Calculated properties

G0W0@ωB97X-D3(BJ)//ωB97X-D3(BJ) predicts that gaseous SnCl(OH) (name: chloro(hydroxo)tin) (remark: not checked against measurements) has a binding energy of occupied level 8 (counted from the highest, with levels of like energy grouped) of 24.3 eV and a binding energy of occupied level 9 (counted from the highest, with levels of like energy grouped) of 30.2 eV.
G0W0@ωB97X-D3(BJ)//ωB97X-D3(BJ) gives gaseous AlH3(C2H4) (name: (ethylene)trihydridoaluminium) (remark: not checked against measurements) a binding energy of occupied level 8 (counted from the highest, with levels of like energy grouped) of 25.9 eV.
G0W0@ωB97X-D3(BJ)//ωB97X-D3(BJ) gives gaseous Sn(NEtMe)2 (name: bis(ethylmethylamido)tin) (remark: not checked against measurements) a binding energy of occupied level 8 (counted from the highest, with levels of like energy grouped) of 13.7 eV, a binding energy of occupied level 9 (counted from the highest, with levels of like energy grouped) of 14.4 eV, a binding energy of occupied level 10 (counted from the highest, with levels of like energy grouped) of 14.5 eV, a binding energy of occupied level 11 (counted from the highest, with levels of like energy grouped) of 15.4 eV, a binding energy of occupied level 12 (counted from the highest, with levels of like energy grouped) of 15.9 eV and a binding energy of occupied level 13 (counted from the highest, with levels of like energy grouped) of 16.6 eV.
G0W0@ωB97X-D3(BJ)//ωB97X-D3(BJ) gives gaseous GaBr2I (name: dibromoiodogallium) (remark: not checked against measurements) a binding energy of occupied level 8 (counted from the highest, with levels of like energy grouped) of 24.3 eV and a binding energy of occupied level 9 (counted from the highest, with levels of like energy grouped) of 28.0 eV.
G0W0@ωB97X-D3(BJ)//ωB97X-D3(BJ) predicts that gaseous InMe2(NiPr2) (name: (diisopropylamido)dimethylindium) (remark: not checked against measurements) has a binding energy of occupied level 8 (counted from the highest, with levels of like energy grouped) of 13.7 eV, a binding energy of occupied level 9 (counted from the highest, with levels of like energy grouped) of 14.1 eV, a binding energy of occupied level 10 (counted from the highest, with levels of like energy grouped) of 14.6 eV, a binding energy of occupied level 11 (counted from the highest, with levels of like energy grouped) of 15.2 eV, a binding energy of occupied level 12 (counted from the highest, with levels of like energy grouped) of 16.2 eV and a binding energy of occupied level 13 (counted from the highest, with levels of like energy grouped) of 17.7 eV.
G0W0@ωB97X-D3(BJ)//ωB97X-D3(BJ) predicts that gaseous ZnMe2(SMe2) (name: (dimethyl sulfide)dimethylzinc) (remark: not checked against measurements) has a binding energy of occupied level 8 (counted from the highest, with levels of like energy grouped) of 14.9 eV, a binding energy of occupied level 9 (counted from the highest, with levels of like energy grouped) of 15.2 eV, a binding energy of occupied level 10 (counted from the highest, with levels of like energy grouped) of 15.6 eV, a binding energy of occupied level 11 (counted from the highest, with levels of like energy grouped) of 15.6 eV, a binding energy of occupied level 12 (counted from the highest, with levels of like energy grouped) of 15.7 eV and a binding energy of occupied level 13 (counted from the highest, with levels of like energy grouped) of 15.8 eV.
G0W0@ωB97X-D3(BJ)//ωB97X-D3(BJ) gives gaseous Ga(NEt2) (name: (diethylamido)gallium) (remark: not checked against measurements) a binding energy of occupied level 8 (counted from the highest, with levels of like energy grouped) of 15.3 eV, a binding energy of occupied level 9 (counted from the highest, with levels of like energy grouped) of 15.9 eV, a binding energy of occupied level 10 (counted from the highest, with levels of like energy grouped) of 16.0 eV, a binding energy of occupied level 11 (counted from the highest, with levels of like energy grouped) of 19.3 eV, a binding energy of occupied level 12 (counted from the highest, with levels of like energy grouped) of 20.2 eV and a binding energy of occupied level 13 (counted from the highest, with levels of like energy grouped) of 22.8 eV.
G0W0@ωB97X-D3(BJ)//ωB97X-D3(BJ) predicts that gaseous Mg(NMe2)2 (name: bis(dimethylamido)magnesium) (remark: not checked against measurements) has a binding energy of occupied level 8 (counted from the highest, with levels of like energy grouped) of 15.4 eV, a binding energy of occupied level 9 (counted from the highest, with levels of like energy grouped) of 19.5 eV, a binding energy of occupied level 10 (counted from the highest, with levels of like energy grouped) of 22.4 eV and a binding energy of occupied level 11 (counted from the highest, with levels of like energy grouped) of 26.6 eV.
G0W0@ωB97X-D3(BJ)//ωB97X-D3(BJ) predicts that gaseous TeCl(OSiMe3) (name: chloro(trimethylsiloxo)tellurium) (remark: not checked against measurements) has a binding energy of occupied level 8 (counted from the highest, with levels of like energy grouped) of 13.3 eV, a binding energy of occupied level 9 (counted from the highest, with levels of like energy grouped) of 13.7 eV, a binding energy of occupied level 10 (counted from the highest, with levels of like energy grouped) of 14.2 eV, a binding energy of occupied level 11 (counted from the highest, with levels of like energy grouped) of 14.6 eV, a binding energy of occupied level 12 (counted from the highest, with levels of like energy grouped) of 14.8 eV and a binding energy of occupied level 13 (counted from the highest, with levels of like energy grouped) of 16.3 eV.
G0W0@ωB97X-D3(BJ)//ωB97X-D3(BJ) gives gaseous P(vinyl) (name: vinylphosphorus) (remark: not checked against measurements) a binding energy of occupied level 8 (counted from the highest, with levels of like energy grouped) of 25.6 eV.
G0W0@ωB97X-D3(BJ)//ωB97X-D3(BJ) gives gaseous Te(tBu)2 (name: bis(tert-butyl)tellurium) (remark: not checked against measurements) a binding energy of occupied level 8 (counted from the highest, with levels of like energy grouped) of 13.9 eV, a binding energy of occupied level 9 (counted from the highest, with levels of like energy grouped) of 14.6 eV, a binding energy of occupied level 10 (counted from the highest, with levels of like energy grouped) of 15.0 eV, a binding energy of occupied level 11 (counted from the highest, with levels of like energy grouped) of 15.3 eV, a binding energy of occupied level 12 (counted from the highest, with levels of like energy grouped) of 15.7 eV and a binding energy of occupied level 13 (counted from the highest, with levels of like energy grouped) of 17.3 eV.